We ran DFT (r2SCAN) on Zn-site Hf in wurtzite ZnO (P6<sub>3</sub>mc) (q = +2) (remark: such values missed their lab check, which had only other elements) and found that its initial-state Zn 2p core-level binding-energy shift relative to the perfect crystal, averaged over 9 atoms 3.3 Å from the defect center is 1.04 eV and its ΔE<sub>B</sub>(Zn 2p) w.r.t. perfect bulk (initial-state approx., 1 atom, 3.4 Å from defect center) is 1.04 eV.